Computed values

| Formula | Symmetry | experimental value | Method | Remark | E_f [eV/atom] |
|---|---|---|---|---|---|
| Al₄Sb₃Bi | Cm | - | GGA-PBEsol | - | -0.05 |
| Eu₅Ni₂B₆ | R3̄m | - | PBE+U | - | -0.23 |
| Mn₂FeSi | Fm3̄m | - | GGA-PBE | not the ground state | -0.28 |
| ZnSiP₂ | P3m1 | ZnSiP2 (I-42d): formation enthalpy = -123.9 kJ/mol | PET-MAD-S 1.6 (machine-learned potential) | - | -0.28 |
| SnSiO₄ | I4̄ | - | GGA-PBE | - | -2.03 |
| Cu₆AuSn | P4/mmm | - | GGA-PBE | - | 0.00 |
| Ti₂NbW₃Al₁₀ | P4mm | - | GGA-PBE | doubtful: it includes the strain energy of another functional's geometry | -0.20 |
| TaW₂MoSi₈ | P2/m | - | SCAN | doubtful: it includes the strain energy of another functional's geometry | -0.33 |